Computed values

According to r²SCAN with semicore states, an In atom (bonded to 6 O at 2.12 to 2.29 Å) in reduced-density amorphous InGaZnO4 (ρ = 5.53 g cm⁻³) (defect-free, quenched sample 1) (remark: such values missed their lab check, which had only other elements; a learned potential made the glass) has an indium-115 quadrupolar coupling C_Q of 213 MHz.